Simulation summary

At the harmonic transition-state theory on optB88-vdW//rev-vdW-DF2 level, the reaction CO* → C* + O* on Si-terminated hexagonal MoSi2(10-11) (remark: the same calculation in rev-vdW-DF2 missed its lab check on barriers) shows a log10 of the rate constant of the forward reaction in s⁻¹ at 200 °C of 0.9, a log10 of the rate constant of the forward reaction in s⁻¹ at 300 °C of 2.8, a log10 of the rate constant of the forward reaction in s⁻¹ at 400 °C of 4.1, a log10 of the reverse rate constant in s⁻¹ at 300 °C, per site at unit coverages of -3.4 and a base-10 logarithm of the reactive sticking coefficient at 300 °C of -1.9.
At the harmonic transition-state theory on rev-vdW-DF2 level, Hf(NH2)Cl4* + H* -> Hf(NH2)Cl3* + HCl* on Hf/N-terminated HfN (100) (remark: this method missed its lab check on barriers; the program warned about an electronic state; close to its periodic image, so may depend on the cell's size; freeing the products takes more than this barrier; only an estimate, as no saddle converged; a reactant or product has no intact minimum) shows a log10 k_fwd (s⁻¹ per site, unit coverages) at 200 °C of -8.5, a log10 k_fwd (s⁻¹ per site, unit coverages) at 300 °C of -4.7 and a log10 k_fwd (s⁻¹ per site, unit coverages) at 400 °C of -2.1.
At the harmonic transition-state theory on optB88-vdW//rev-vdW-DF2 level, Nb(CH3)3Cl2_ads → Nb(CH3)3Cl_ads + Cl_ads on silicon-terminated NbSi2(10-12) (remark: the same calculation in rev-vdW-DF2 missed its lab check on barriers; the barrier may be too low, as DFT didn't follow the whole path) shows a log10 of the rate constant of the forward reaction in s⁻¹ at 200 °C of 10.9, a log10 of the rate constant of the forward reaction in s⁻¹ at 300 °C of 11.3, a log10 of the rate constant of the forward reaction in s⁻¹ at 400 °C of 11.6, a log10 of the reverse rate constant in s⁻¹ at 300 °C, per site at unit coverages of 5.9 and a base-10 logarithm of the reactive sticking coefficient at 300 °C of 0.0.
According to harmonic transition-state theory on rev-vdW-DF2, the reaction Ru(Me-amd)2(CO)2* + O* → Ru(CH3NC(CH3)NCH2)(Me-amd)(CO)2* + OH* on Ru(0001) (Me-amd: N,N'-dimethylacetamidinate) (remark: this method missed its lab check on barriers) has a log10 k_fwd (s⁻¹ per site, unit coverages) at 200 °C of -2.5, a log10 k_fwd (s⁻¹ per site, unit coverages) at 300 °C of 0.3, a log10 k_fwd (s⁻¹ per site, unit coverages) at 400 °C of 2.3 and a log10 of the reverse rate constant in s⁻¹ at 300 °C, per site at unit coverages of -6.0.
At the harmonic transition-state theory on r2SCAN+rVV10//rev-vdW-DF2 level, the surface reaction CH3CCH_ads → CH3CC_ads + H_ads on single-crystal Co(0001) (remark: the same calculation in rev-vdW-DF2 missed its lab check on barriers) shows a log10 of the rate constant of the forward reaction in s⁻¹ at 200 °C of 2.6, a log10 of the rate constant of the forward reaction in s⁻¹ at 300 °C of 4.6, a log10 of the rate constant of the forward reaction in s⁻¹ at 400 °C of 6.0, a log10 of the reverse rate constant in s⁻¹ at 300 °C, per site at unit coverages of 6.3 and a base-10 logarithm of the reactive sticking coefficient at 300 °C of 0.0.
At the harmonic transition-state theory on r2SCAN+rVV10//rev-vdW-DF2 level, the reaction NH3* + F* → NH2* + HF* on Rh(211) (remark: the same calculation in rev-vdW-DF2 missed its lab check on barriers; a lower minimum lies just before the saddle; the slab's lower magnetic state isn't used) shows a log10 k_fwd (s⁻¹ per site, unit coverages) at 200 °C of 4.6, a log10 k_fwd (s⁻¹ per site, unit coverages) at 300 °C of 5.8 and a log10 k_fwd (s⁻¹ per site, unit coverages) at 400 °C of 6.7.
According to harmonic transition-state theory on RPBE//rev-vdW-DF2, the reaction Al(CH3CH(CH2)CH3)3I* + ScI2* → Al(CH3CH(CH2)CH3)2I* + Sc(CH3CH(CH2)CH3)I2* on Al/Sc-terminated Al3Sc(111) (remark: an adsorbate has partly split; the saddle is only one stage's, and another may be higher; the barrier may be too low, as DFT didn't follow the whole path; DFT didn't follow the whole path) has a log10 k_fwd (s⁻¹ per site, unit coverages) at 200 °C of 8.3, a log10 k_fwd (s⁻¹ per site, unit coverages) at 300 °C of 9.0, a log10 k_fwd (s⁻¹ per site, unit coverages) at 400 °C of 9.6 and a log10 of the reverse rate constant in s⁻¹ at 300 °C, per site at unit coverages of 3.9.
According to harmonic transition-state theory on RPBE//rev-vdW-DF2, the dissociation step *SiH(CH3)3 → *SiH(CH3)2 + *CH3 on the (111) facet of Ni (remark: it probably has a faster way to split; the reactant is unbound in this method, so this means little) has a log10 of the rate constant of the forward reaction in s⁻¹ at 200 °C of -7.5, a log10 of the rate constant of the forward reaction in s⁻¹ at 300 °C of -4.2 and a log10 of the rate constant of the forward reaction in s⁻¹ at 400 °C of -2.0.
At the harmonic transition-state theory on r2SCAN+rVV10//rev-vdW-DF2 level, the surface reaction AlF2_ads → AlF_ads + F_ads on single-crystal Mo(110) (remark: the same calculation in rev-vdW-DF2 missed its lab check on barriers) shows a log10 of the rate constant of the forward reaction in s⁻¹ at 200 °C of 7.3, a log10 of the rate constant of the forward reaction in s⁻¹ at 300 °C of 8.2, a log10 of the rate constant of the forward reaction in s⁻¹ at 400 °C of 8.9 and a log10 of the reverse rate constant in s⁻¹ at 300 °C, per site at unit coverages of 9.2.
At the harmonic transition-state theory on RPBE//rev-vdW-DF2 level, the surface reaction COOH_ads → CO2_ads + H_ads on single-crystal Ir(111) shows a log10 of the rate constant of the forward reaction in s⁻¹ at 200 °C of 3.2, a log10 of the rate constant of the forward reaction in s⁻¹ at 300 °C of 4.9, a log10 of the rate constant of the forward reaction in s⁻¹ at 400 °C of 6.1 and a log10 of the reverse rate constant in s⁻¹ at 300 °C, per site at unit coverages of -0.3.
According to harmonic transition-state theory on r2SCAN+rVV10//rev-vdW-DF2, nitrogen transfer to the surface (CHC(CH)N* → CHCCH* + N*) on Si-terminated CoSi2(111) with an initial Si adatom density of 16.1 nm⁻² (1.12 nm² cell) (remark: the same calculation in rev-vdW-DF2 missed its lab check on clean surfaces' barriers) has a log10 of the rate constant of the forward reaction in s⁻¹ at 200 °C of 2.9, a log10 of the rate constant of the forward reaction in s⁻¹ at 300 °C of 4.8 and a log10 of the rate constant of the forward reaction in s⁻¹ at 400 °C of 6.1.
According to harmonic transition-state theory on RPBE//rev-vdW-DF2, the splitting of SiH3SiH2SiH2* into SiH3SiH2* and SiH2* on the scandium/silicon-terminated (010) face of ScSi (c the shortest axis, b the longest) (remark: the program warned about an electronic state) has a log10 of the rate constant of the forward reaction in s⁻¹ at 200 °C of 4.2, a log10 of the rate constant of the forward reaction in s⁻¹ at 300 °C of 5.7, a log10 of the rate constant of the forward reaction in s⁻¹ at 400 °C of 6.8 and a log10 of the reverse rate constant in s⁻¹ at 300 °C, per site at unit coverages of 2.9.
According to harmonic transition-state theory on rev-vdW-DF2, TiF4* → TiF3* + F* on Si-terminated C54-TiSi2(111) with 17.6 Ti/nm² preadsorbed (1.36 nm² cell) (remark: this method missed its lab check on clean surfaces' barriers; the program warned about an electronic state; the saddle has no imaginary mode on a rigid slab; may be too fast, as any rise to the separated fragments isn't counted) has a log10 of the rate constant of the forward reaction in s⁻¹ at 200 °C of 11.5, a log10 of the rate constant of the forward reaction in s⁻¹ at 300 °C of 11.7 and a log10 of the rate constant of the forward reaction in s⁻¹ at 400 °C of 11.9.
At the harmonic transition-state theory on r2SCAN+rVV10//rev-vdW-DF2 level, the reaction N2* → 2 N* on Mo/N-terminated β-Mo2N(001) (remark: the same calculation in rev-vdW-DF2 missed its lab check on barriers; the barrier may be too low, as DFT didn't follow the whole path) shows a log10 of the rate constant of the forward reaction in s⁻¹ at 200 °C of -2.0, a log10 of the rate constant of the forward reaction in s⁻¹ at 300 °C of 0.7, a log10 of the rate constant of the forward reaction in s⁻¹ at 400 °C of 2.6, a log10 of the reverse rate constant in s⁻¹ at 300 °C, per site at unit coverages of -10.1 and a base-10 logarithm of the reactive sticking coefficient at 300 °C of -3.1.
According to harmonic transition-state theory on optB88-vdW//rev-vdW-DF2, splitting of CCHCHCHCCC* into CCHCHCHC* + C2* on the mixed aluminum/nickel-terminated NiAl(110) surface (remark: the same calculation in rev-vdW-DF2 missed its lab check on barriers) has a log10 of the rate constant of the forward reaction in s⁻¹ at 200 °C of 2.6, a log10 of the rate constant of the forward reaction in s⁻¹ at 300 °C of 4.4, a log10 of the rate constant of the forward reaction in s⁻¹ at 400 °C of 5.7 and a log10 of the reverse rate constant in s⁻¹ at 300 °C, per site at unit coverages of 2.6.
According to harmonic transition-state theory on rev-vdW-DF2, the reaction PtCl2(CO)2* + Si* → PtCl(CO)2* + SiCl* on Si-terminated PtSi(011) (axes b < a < c) (remark: this method missed its lab check on barriers; a pose with a barely broken bond is lower; the saddle has no imaginary mode on a rigid slab) has a log10 k_fwd (s⁻¹ per site, unit coverages) at 200 °C of 10.7, a log10 k_fwd (s⁻¹ per site, unit coverages) at 300 °C of 10.7 and a log10 k_fwd (s⁻¹ per site, unit coverages) at 400 °C of 10.7.
At the harmonic transition-state theory on RPBE//rev-vdW-DF2 level, the surface reaction Al(CH3CH(CH2)CH3)3(ads) + TiBr4(ads) → Al(CH3CH(CH2)CH3)3Br(ads) + TiBr3(ads) on Al-terminated γ-TiAl(110) (remark: may include the slab's own magnetism; the saddle is only one stage's, and another may be higher; DFT didn't follow the whole path) shows a log10 k_fwd (s⁻¹ per site, unit coverages) at 200 °C of 10.4, a log10 k_fwd (s⁻¹ per site, unit coverages) at 300 °C of 11.0, a log10 k_fwd (s⁻¹ per site, unit coverages) at 400 °C of 11.5 and a log10 of the reverse rate constant in s⁻¹ at 300 °C, per site at unit coverages of 6.7.
At the harmonic transition-state theory on rev-vdW-DF2 level, the surface reaction SiH3Br(a) → SiH3(a) + Br(a) on the Si termination of TiSi(210) (unit cell axes b < c < a) (remark: this method missed its lab check on barriers; it probably has a faster way to split) shows a log10 of the rate constant of the forward reaction in s⁻¹ at 200 °C of 12.4, a log10 of the rate constant of the forward reaction in s⁻¹ at 300 °C of 12.4, a log10 of the rate constant of the forward reaction in s⁻¹ at 400 °C of 12.4, a log10 of the reverse rate constant in s⁻¹ at 300 °C, per site at unit coverages of 10.6 and a base-10 logarithm of the reactive sticking coefficient at 300 °C of 0.0.
At the harmonic transition-state theory on RPBE//rev-vdW-DF2 level, the surface reaction CH3NHCH2CH_ads → CH3NCH2CH_ads + H_ads on NiSi(111), Ni/Si termination (remark: the surface itself rearranges; the barrier may be far too high, as the path may not begin at the reactant's lowest pose) shows a log10 of the rate constant of the forward reaction in s⁻¹ at 200 °C of 4.2, a log10 of the rate constant of the forward reaction in s⁻¹ at 300 °C of 5.7, a log10 of the rate constant of the forward reaction in s⁻¹ at 400 °C of 6.9 and a log10 of the reverse rate constant in s⁻¹ at 300 °C, per site at unit coverages of -0.4.
According to harmonic transition-state theory on rev-vdW-DF2, SiClI2* → SiI2* + Cl* on the Si-terminated tetragonal WSi2(112) surface (remark: this method missed its lab check on barriers; no saddle was found on the path) has a log10 of the rate constant of the forward reaction in s⁻¹ at 200 °C of 11.4, a log10 of the rate constant of the forward reaction in s⁻¹ at 300 °C of 11.8 and a log10 of the rate constant of the forward reaction in s⁻¹ at 400 °C of 12.1.
According to harmonic transition-state theory on optB88-vdW//rev-vdW-DF2, the reaction SiCl2SiCl3* → SiCl3* + SiCl2* on Si-terminated IrSi(011) (axes b < a < c) (remark: the same calculation in rev-vdW-DF2 missed its lab check on barriers; the barrier may be too low, as DFT didn't follow the whole path) has a log10 of the rate constant of the forward reaction in s⁻¹ at 200 °C of 9.5, a log10 of the rate constant of the forward reaction in s⁻¹ at 300 °C of 10.1, a log10 of the rate constant of the forward reaction in s⁻¹ at 400 °C of 10.5 and a log10 of the reverse rate constant in s⁻¹ at 300 °C, per site at unit coverages of -1.6.
At the harmonic transition-state theory on optB88-vdW//rev-vdW-DF2 level, N2* -> 2 N* on Al-terminated Al3Ti(110) (remark: the same calculation in rev-vdW-DF2 missed its lab check on barriers) shows a log10 of the rate constant of the forward reaction in s⁻¹ at 200 °C of 10.9, a log10 of the rate constant of the forward reaction in s⁻¹ at 300 °C of 11.3, a log10 of the rate constant of the forward reaction in s⁻¹ at 400 °C of 11.6, a log10 of the reverse rate constant in s⁻¹ at 300 °C, per site at unit coverages of -7.3 and a base-10 logarithm of the reactive sticking coefficient at 300 °C of 0.0.
At the harmonic transition-state theory on rev-vdW-DF2 level, the surface reaction CH2N_ads → CH2_ads + N_ads on CoAl(110), Al/Co termination (remark: this method missed its lab check on barriers) shows a log10 of the rate constant of the forward reaction in s⁻¹ at 200 °C of -5.3, a log10 of the rate constant of the forward reaction in s⁻¹ at 300 °C of -2.1, a log10 of the rate constant of the forward reaction in s⁻¹ at 400 °C of 0.2 and a log10 of the reverse rate constant in s⁻¹ at 300 °C, per site at unit coverages of -1.2.
At the harmonic transition-state theory on r2SCAN+rVV10//rev-vdW-DF2 level, the reaction CH2CN* → CHCN* + H* on Al-terminated RuAl(100) (remark: the same calculation in rev-vdW-DF2 missed its lab check on barriers) shows a log10 of the rate constant of the forward reaction in s⁻¹ at 200 °C of -0.5, a log10 of the rate constant of the forward reaction in s⁻¹ at 300 °C of 2.1, a log10 of the rate constant of the forward reaction in s⁻¹ at 400 °C of 3.9 and a log10 of the reverse rate constant in s⁻¹ at 300 °C, per site at unit coverages of 5.7.